Simulation summary

Q: What does r²SCAN give for Bi2GeO5 [Cmc21]?
A: The S11 at 0 K is 10.3 1/TPa, the S22 at 0 K is 10.4 1/TPa, the S33 at 0 K is 9.21 1/TPa, the S12 at 0 K is -4.79 1/TPa, the S13 at 0 K is -2.08 1/TPa and the S23 at 0 K is -0.16 1/TPa.

Q: What does r²SCAN give for FeGa3 [P42/mnm]?
A: The (s11 + s12) at T = 0 K is 4.91 1/TPa, the S13 at 0 K is -2.49 1/TPa and the S33 at 0 K is 8.84 1/TPa.

Task: estimate the r²SCAN+U result for calcite-type CoCO3.
Answer: (s11 + s12) at T = 0 K 3.50 1/TPa, S13 at 0 K -1.81 1/TPa and S33 at 0 K 8.34 1/TPa

Task: estimate the r²SCAN+rVV10 result for Ge4TeSe3 [R3m].
Answer: (s11 + s12) at T = 0 K 13.2 1/TPa, S13 at 0 K -10.8 1/TPa and S33 at 0 K 48.7 1/TPa

Task: estimate the r²SCAN+U result for mullite-type YMn2O5.
Answer: S11 at 0 K 6.66 1/TPa, S22 at 0 K 3.44 1/TPa, S33 at 0 K 3.53 1/TPa, S12 at 0 K -1.49 1/TPa, S13 at 0 K -1.67 1/TPa and S23 at 0 K -0.62 1/TPa

Task: estimate the r²SCAN result for Ca3BN3 [P4/mmm].
Answer: (s11 + s12) at T = 0 K 5.63 1/TPa, S13 at 0 K -1.75 1/TPa and S33 at 0 K 7.53 1/TPa

Q: What does r²SCAN give for SrIrIn2 [Cmcm]?
A: The S11 at 0 K is 26.6 1/TPa, the S22 at 0 K is 18.2 1/TPa, the S33 at 0 K is 24.3 1/TPa, the S12 at 0 K is -5.26 1/TPa, the S13 at 0 K is -18.4 1/TPa and the S23 at 0 K is -1.98 1/TPa.

Q: What does r²SCAN give for ordered Hf0.5Zr0.5O2 [Cmmm]?
A: The S11 at 0 K is 2.58 1/TPa, the S22 at 0 K is 2.62 1/TPa, the S33 at 0 K is 2.67 1/TPa, the S12 at 0 K is 0.17 1/TPa, the S13 at 0 K is -0.88 1/TPa and the S23 at 0 K is -0.87 1/TPa.

Q: What does r²SCAN+rVV10 give for Bi6WO12 [R-3]?
A: The (s11 + s12) at T = 0 K is 6.27 1/TPa, the S13 at 0 K is -1.37 1/TPa and the S33 at 0 K is 5.48 1/TPa.

Task: estimate the r²SCAN result for EuIrSi3 [I4mm].
Answer: (s11 + s12) at T = 0 K 5.01 1/TPa, S13 at 0 K -1.84 1/TPa and S33 at 0 K 5.75 1/TPa

Task: estimate the r²SCAN result for Si2ON2 [Cmc21].
Answer: S11 at 0 K 3.38 1/TPa, S22 at 0 K 4.32 1/TPa, S33 at 0 K 3.05 1/TPa, S12 at 0 K -1.08 1/TPa, S13 at 0 K -0.44 1/TPa and S23 at 0 K -0.28 1/TPa

Task: estimate the r²SCAN result for ZrSi2 [Cmcm].
Answer: S11 at 0 K 5.01 1/TPa, S22 at 0 K 6.50 1/TPa, S33 at 0 K 3.99 1/TPa, S12 at 0 K -1.69 1/TPa, S13 at 0 K -1.07 1/TPa and S23 at 0 K -0.99 1/TPa

Q: What does r²SCAN give for SrNi2P4 [Fddd]?
A: The S11 at 0 K is 6.26 1/TPa, the S22 at 0 K is 7.07 1/TPa, the S33 at 0 K is 6.45 1/TPa, the S12 at 0 K is -1.56 1/TPa, the S13 at 0 K is -1.43 1/TPa and the S23 at 0 K is -2.22 1/TPa.

Q: What does r²SCAN+U give for LaCrTeO6 [P-31c]?
A: The (s11 + s12) at T = 0 K is 3.57 1/TPa, the S13 at 0 K is -1.87 1/TPa and the S33 at 0 K is 7.46 1/TPa.

Q: What does r²SCAN give for CaCuP [P63/mmc]?
A: The (s11 + s12) at T = 0 K is 4.75 1/TPa, the S13 at 0 K is -1.72 1/TPa and the S33 at 0 K is 10.7 1/TPa.

Q: What does r²SCAN give for Ba2MoO5 [Pna21]?
A: The S11 at 0 K is 14.4 1/TPa, the S22 at 0 K is 10.6 1/TPa, the S33 at 0 K is 11.0 1/TPa, the S12 at 0 K is -5.82 1/TPa, the S13 at 0 K is 0.71 1/TPa and the S23 at 0 K is -4.61 1/TPa.

Task: estimate the r²SCAN result for zircon-type HfSiO4.
Answer: (s11 + s12) at T = 0 K 2.45 1/TPa, S13 at 0 K -0.77 1/TPa and S33 at 0 K 2.52 1/TPa

Task: estimate the r²SCAN result for MnP-type PdSi.
Answer: S11 at 0 K 6.04 1/TPa, S22 at 0 K 12.1 1/TPa, S33 at 0 K 7.24 1/TPa, S12 at 0 K -3.76 1/TPa, S13 at 0 K -0.42 1/TPa and S23 at 0 K -5.36 1/TPa

Task: estimate the r²SCAN+U result for CrWO4 [Cmmm].
Answer: S11 at 0 K 2.01 1/TPa, S22 at 0 K 2.77 1/TPa, S33 at 0 K 2.66 1/TPa, S12 at 0 K 0.13 1/TPa, S13 at 0 K -0.65 1/TPa and S23 at 0 K -1.08 1/TPa

Task: estimate the r²SCAN+U result for TiNb3O6 [R-3].
Answer: (s11 + s12) at T = 0 K 3.70 1/TPa, S13 at 0 K -1.59 1/TPa and S33 at 0 K 5.22 1/TPa

Q: What does r²SCAN+rVV10 give for Ba4In2Te2S5 [P4/mbm]?
A: The (s11 + s12) at T = 0 K is 13.5 1/TPa, the S13 at 0 K is -3.90 1/TPa and the S33 at 0 K is 14.9 1/TPa.

Q: What does r²SCAN give for B33 HfPt?
A: The S11 at 0 K is 8.12 1/TPa, the S22 at 0 K is 4.40 1/TPa, the S33 at 0 K is 6.64 1/TPa, the S12 at 0 K is -1.07 1/TPa, the S13 at 0 K is -4.11 1/TPa and the S23 at 0 K is -1.69 1/TPa.

Q: What does r²SCAN give for NiPdGe [P4/nmm]?
A: The (s11 + s12) at T = 0 K is 4.03 1/TPa, the S13 at 0 K is -1.80 1/TPa and the S33 at 0 K is 4.99 1/TPa.

Q: What does r²SCAN give for ilmenite-type CuVO3 [R-3]?
A: The (s11 + s12) at T = 0 K is 2.87 1/TPa, the S13 at 0 K is -1.37 1/TPa and the S33 at 0 K is 6.17 1/TPa.